DFT results

Formula & Space group & System & Theory & Remark & Formation energy [eV] \\
\hline
HfPd$_3$Te$_{10}$V & P1 & neutral v$_\text{Te}$ (site 5 of 10), 30-atom cell, from the pure elements & LDA & doubtful: it includes the strain energy of another functional's geometry & 1.70 \\
SrCaZn$_{2}$Si$_{2}$ & P-3m1 & Zn$_\text{Si}$ (q = 0) defect, 24 atoms per supercell, pure elements as reference & r2SCAN & - & 1.17 \\
YGa$_{6}$Al & P4/mmm & V$_\text{Ga}$ (q = 0) defect (site 1 of 2), 64 atoms per supercell, pure elements as reference & HSE06 & doubtful: it includes the strain energy of another functional's geometry & 0.69 \\
V$_{2}$NiAu & P4/mmm & Vac$_\text{Ni}$ (q = 0) defect, 32 atoms per supercell, pure elements as reference & PBEsol & - & 2.12 \\
Ca$_{4}$Ag$_{3}$Bi$_{8}$ & P-4m2 & V$_\text{Ca}$ (q = 0) defect (11-fold site), 30 atoms per supercell, pure elements as reference & BEEF-vdW & doubtful: it includes the strain energy of another functional's geometry & 1.68 \\
Hf$_{2}$Ge & P-62m & H$_\text{i}$ (q = 0) defect, 27-atom supercell, Ge-rich conditions & r2SCAN & - & -0.56 \\
Hf$_{4}$GaAsN$_{2}$ & P-6m2 & Ga$_\text{Hf}$ (q = 0) defect (site 1 of 2), 32 atoms per supercell, pure elements as reference & PET-MAD-S 1.6 (machine-learned potential) & - & 4.07 \\
LuGe$_{2}$TaO$_{8}$ & I-4 & V$_\text{O}$ (q = 0) defect (site 2 of 2), 24 atoms per supercell, pure elements as reference & SevenNet-0+D3(BJ) (machine-learned potential) & - & 3.87 \\
CdRhF$_{6}$ & R-3 & Rh$_\text{i}$ (q = 0) defect, 32 atoms per supercell, pure elements as reference & LDA & doubtful: it includes the strain energy of another functional's geometry & 0.06 \\
Sn$_{3}$GeO$_{5}$ & P2$_{1}$ & V$_\text{Sn}$ (q = 0) defect (site 3 of 3), 36 atoms per supercell, pure elements as reference & r2SCAN+D3(BJ) & - & 2.33 \\
MoRu$_{2}$Si & P4/mmm & Mo$_\text{Si}$ (q = 0) defect, 32 atoms per supercell, pure elements as reference & r2SCAN & - & 2.08 \\
SrRuIrO6 & P312 & neutral Kr interstitial, 27-atom cell, from the pure elements & r2SCAN & doubtful & 4.41 \\
BaRh$_{2}$P$_{2}$ & I4/mmm & V$_\text{Ba}$ (q = 0) defect, 25 atoms per supercell, pure elements as reference & PBEsol & - & 2.59 \\
InGa$_{2}$AlAs$_{4}$ & I-42m & V$_\text{As}$ (q = 0) defect, 32 atoms per supercell, pure elements as reference & PBEsol & - & 2.82 \\
In$_{6}$GaAlN$_{8}$ & Pm & N$_\text{i}$ (q = 0) defect, 32 atoms per supercell, pure elements as reference & HSE06 & doubtful: it includes the strain energy of another functional's geometry & 2.63 \\
In$_{8}$PAs$_{6}$Sb & Pmm2 & F$_\text{i}$ (q = 0) defect, 32 atoms per supercell, pure elements as reference & PET-MAD-S 1.6+D3(BJ) (machine-learned potential) & - & -2.47 \\
TaNb$_{3}$W$_{2}$C$_{3}$ & P3m1 & Ta$_\text{W}$ (q = 0) defect (site 1 of 2), 36 atoms per supercell, pure elements as reference & BEEF-vdW & doubtful: it includes the strain energy of another functional's geometry & -0.79 \\
Ba$_{3}$LaRu$_{2}$O$_{9}$ & P6$_{3}$/mmc & Ru$_\text{Ba}$ (q = 0) defect (9-fold site), 30 atoms per supercell, pure elements as reference & r2SCAN+D3(BJ) & doubtful: it includes the strain energy of another functional's geometry & 8.60 \\
SrSn2Se3 & P-3m1 & neutral Se vacancy (next to 6 Sn), 24-atom cell, from the pure elements & MACE-MPA-0 (machine-learned potential) & - & 2.05 \\
NiTl$_{2}$OsO$_{6}$ & Fm-3m & V$_\text{O}$ (q = 0) defect, 40 atoms per supercell, pure elements as reference & SOGGA & not the ground state; doubtful: it includes the strain energy of another functional's geometry & 1.66 \\
In5NP4 & Cm & neutral P vacancy (site 3 of 4), 30-atom cell, from the pure elements & optPBE-vdW & doubtful: it includes the strain energy of another functional's geometry & 1.71 \\
Si$_{8}$CGe$_{7}$ & Cm & Ge$_\text{Si}$ (q = 0) defect (site 2 of 6), 32 atoms per supercell, pure elements as reference & PET-OMat-S (machine-learned potential) & - & 0.04 \\
MnTi$_{2}$O$_{4}$ & I4$_{1}$/amd & H$_\text{i}$ (q = 0) defect, 28 atoms per supercell, pure elements as reference & AM05 & doubtful: it includes the strain energy of another functional's geometry & 1.00 \\
Ta$_{3}$Au & P4/mmm & Ta$_\text{Au}$ (q = 0) defect, 32-atom supercell, Ta-rich conditions & AM05 & doubtful: it includes the strain energy of another functional's geometry & -0.10 \\
Sr4GeS5 & I4 & neutral S vacancy (6-fold site), 40-atom cell, from the pure elements & r2SCAN & - & 4.40 \\
Pd$_{6}$Cu$_{2}$Ge & P-62m & Cu$_\text{Pd}$ (q = 0) defect (13-fold site), 27 atoms per supercell, pure elements as reference & MACE-MPA-0 (machine-learned potential) & - & 0.13 \\
SrCa$_{2}$Zn$_{2}$Si$_{2}$ & R-3m & V$_\text{Zn}$ (q = 0) defect, 28 atoms per supercell, pure elements as reference & r2SCAN+SOC & doubtful: it includes the strain energy of another functional's geometry & 1.56 \\
LaPt4Ge12 & Im-3 & neutral H interstitial, 34-atom cell, from the pure elements & HSE06 & doubtful: it includes the strain energy of another functional's geometry & 0.27 \\
HgMnF$_{6}$ & R-3 & V$_\text{F}$ (q = 0) defect, 32 atoms per supercell, pure elements as reference & HSE06 & doubtful: it includes the strain energy of another functional's geometry & 2.04 \\
Mg$_{5}$VO$_{6}$ & C2/m & Vac$_\text{Mg}$ (q = 0) defect (site 3 of 3), 36 atoms per supercell, pure elements as reference & r2SCAN+D3(BJ) & - & 2.39 \\
ZrNbGa & P4/nmm & Nb$_\text{Zr}$ (q = 0) defect, 24 atoms per supercell, pure elements as reference & HSE06 & doubtful: it includes the strain energy of another functional's geometry & 0.68 \\
VMo2CrN4 & P3m1 & neutral V vacancy, 32-atom cell, from the pure elements & PBEsol & doubtful: the cells may differ in a second way, such as a distortion that only some of them made, so their differences needn't come from the stated change & 4.27 \\